PBE+D3(BJ) predicts that MoSeTe [#160] has an elastic modulus C13 of 20.19 GPa, an elastic modulus C33 of 62.06 GPa, an elastic modulus C44 of 27.42 GPa and a VRH Poisson's ratio of 0.202.

DFT-PBEsol gives TiSiC2 [#160] an elastic modulus C13 of 101.6 GPa, an elastic modulus C33 of 372.1 GPa, an elastic modulus C44 of 24.11 GPa and a VRH Poisson's ratio of 0.347.

DFT-PBEsol gives CdZn3S3Se [#160] an elastic modulus C13 of 44.25 GPa, an elastic modulus C33 of 119.7 GPa, an elastic modulus C44 of 23.48 GPa and a VRH Poisson's ratio of 0.330.

DFT-PBEsol predicts that TiVO4 [P-421m] has an elastic modulus C13 of 161.1 GPa, an elastic modulus C33 of 458.0 GPa, an elastic modulus C44 of 119.2 GPa and a maximum site-projected spin moment of 0.720 μ_B.

DFT-PBEsol gives HfTaC2 [#123] an elastic modulus C13 of 118.6 GPa, an elastic modulus C33 of 670.1 GPa and an elastic modulus C44 of 189.1 GPa.

DFT (LDA) predicts that Hg2Zn2Se2TeS [#160] (remark: doubtful) has an elastic modulus C13 of 51.77 GPa, an elastic modulus C33 of 105.8 GPa and an elastic modulus C44 of 13.34 GPa.

DFT-PBEsol gives MgB2TiO6 [#148] an elastic modulus C13 of 80.24 GPa, an elastic modulus C33 of 201.7 GPa, an elastic modulus C44 of 69.82 GPa and a VRH Poisson's ratio of 0.255.

DFT-PBE gives MgZn4S5 [#160] an elastic modulus C13 of 38.17 GPa, an elastic modulus C33 of 125.7 GPa and an elastic modulus C44 of 23.74 GPa.

DFT-PBE predicts that CsInI2 [#164] has an elastic modulus C13 of 8.36 GPa, an elastic modulus C33 of 17.70 GPa, an elastic modulus C44 of 7.15 GPa, a VRH Poisson's ratio of 0.322, a longitudinal wave speed c_L in a polycrystal of 2.030 km/s and a polycrystalline transverse sound velocity of 1.041 km/s.

DFT-PBEsol predicts that ZrMoN2 [#187] has an elastic modulus C13 of 177.3 GPa, an elastic modulus C33 of 617.0 GPa and an elastic modulus C44 of 175.7 GPa.

DFT-PBE predicts that AgCuZn2 [#123] has an elastic modulus C13 of 96.86 GPa, an elastic modulus C33 of 105.6 GPa, an elastic modulus C44 of 64.37 GPa and a VRH Poisson's ratio of 0.374.

DFT-PBEsol predicts that IrCuAl2 [#123] has an elastic modulus C13 of 152.5 GPa, an elastic modulus C33 of 219.4 GPa and an elastic modulus C44 of 118.8 GPa.

PBE+D3(BJ) predicts that InGaSSe [#160] has an elastic modulus C13 of 12.79 GPa, an elastic modulus C33 of 37.51 GPa and an elastic modulus C44 of 11.42 GPa.

PBE+D3(BJ) predicts that Sb2STe2 [#160] has an elastic modulus C13 of 27.81 GPa, an elastic modulus C33 of 50.14 GPa and an elastic modulus C44 of 35.97 GPa.

PBE+D3(BJ) gives CdHgI4 [#115] an elastic modulus C13 of 10.94 GPa, an elastic modulus C33 of 16.01 GPa and an elastic modulus C44 of 6.98 GPa.

DFT-PBEsol gives NaScSTe [#160] an elastic modulus C13 of 24.64 GPa, an elastic modulus C33 of 67.41 GPa, an elastic modulus C44 of 25.32 GPa, a VRH Poisson's ratio of 0.239, a longitudinal wave speed c_L in a polycrystal of 4.574 km/s and a polycrystalline transverse sound velocity of 2.678 km/s.

DFT-PBE gives VTaC2 [#123] an elastic modulus C13 of 115.4 GPa, an elastic modulus C33 of 693.0 GPa and an elastic modulus C44 of 178.2 GPa.

DFT-PBEsol gives Li2NbBiO6 [R-3] an elastic modulus C13 of 92.57 GPa, an elastic modulus C33 of 204.3 GPa, an elastic modulus C44 of 89.69 GPa, a VRH Poisson's ratio of 0.248, a longitudinal wave speed c_L in a polycrystal of 6.127 km/s and a polycrystalline transverse sound velocity of 3.545 km/s.

DFT-PBE gives Sc2ZnGeO6 [#146] an elastic modulus C13 of 48.26 GPa, an elastic modulus C33 of 111.7 GPa, an elastic modulus C44 of 57.35 GPa and a VRH Poisson's ratio of 0.248.

DFT-PBEsol predicts that NiCdZnSn [#156] has an elastic modulus C13 of 62.06 GPa, an elastic modulus C33 of 148.0 GPa, an elastic modulus C44 of 21.15 GPa, a VRH Poisson's ratio of 0.374, a longitudinal wave speed c_L in a polycrystal of 3.662 km/s and a polycrystalline transverse sound velocity of 1.643 km/s.

DFT-PBEsol predicts that Li2BaSrF6 [#123] has an elastic modulus C13 of 46.20 GPa, an elastic modulus C33 of 147.9 GPa and an elastic modulus C44 of 48.00 GPa.

DFT-PBEsol predicts that WMoN2 [P3m1] has an elastic modulus C13 of 252.0 GPa, an elastic modulus C33 of 685.0 GPa and an elastic modulus C44 of 49.47 GPa.

PBE+D3(BJ) predicts that W4Se5Te3 [#156] has an elastic modulus C13 of 14.44 GPa, an elastic modulus C33 of 71.18 GPa, an elastic modulus C44 of 25.45 GPa and a VRH Poisson's ratio of 0.184.

DFT-PBE predicts that VWN2 [#187] has an elastic modulus C13 of 176.8 GPa, an elastic modulus C33 of 797.3 GPa, an elastic modulus C44 of 184.0 GPa, a VRH Poisson's ratio of 0.237, a longitudinal wave speed c_L in a polycrystal of 7.541 km/s and a polycrystalline transverse sound velocity of 4.429 km/s.

r2SCAN+D4 gives In2SeS [#164] an elastic modulus C13 of 11.38 GPa, an elastic modulus C33 of 30.65 GPa and an elastic modulus C44 of 8.59 GPa.

DFT-PBE predicts that SnSiC2 [#156] has an elastic modulus C13 of 55.58 GPa, an elastic modulus C33 of 396.8 GPa and an elastic modulus C44 of 93.32 GPa.

DFT-PBEsol predicts that ScZnInO4 [R3m] has an elastic modulus C13 of 95.67 GPa, an elastic modulus C33 of 227.2 GPa and an elastic modulus C44 of 50.61 GPa.

DFT-PBEsol predicts that GeSi11 [#115] has an elastic modulus C13 of 58.74 GPa, an elastic modulus C33 of 150.5 GPa and an elastic modulus C44 of 72.34 GPa.

DFT-PBEsol predicts that W2CSi [#187] has an elastic modulus C13 of 206.8 GPa, an elastic modulus C33 of 594.4 GPa, an elastic modulus C44 of 238.6 GPa, a VRH Poisson's ratio of 0.252, a longitudinal wave speed c_L in a polycrystal of 6.281 km/s and a polycrystalline transverse sound velocity of 3.615 km/s.

DFT-PBE predicts that CdSnS3 [#148] has an elastic modulus C13 of 34.22 GPa, an elastic modulus C33 of 79.97 GPa, an elastic modulus C44 of 4.70 GPa, a VRH Poisson's ratio of 0.411, a longitudinal wave speed c_L in a polycrystal of 3.978 km/s and a polycrystalline transverse sound velocity of 1.543 km/s.

DFT-PBEsol predicts that MgInAlO4 [R3m] has an elastic modulus C13 of 115.3 GPa, an elastic modulus C33 of 268.0 GPa, an elastic modulus C44 of 69.85 GPa, a VRH Poisson's ratio of 0.322, a longitudinal wave speed c_L in a polycrystal of 7.262 km/s and a polycrystalline transverse sound velocity of 3.717 km/s.

PBE+D3(BJ) predicts that ScInSe3 [P3m1] has an elastic modulus C13 of 19.19 GPa, an elastic modulus C33 of 51.64 GPa and an elastic modulus C44 of 11.52 GPa.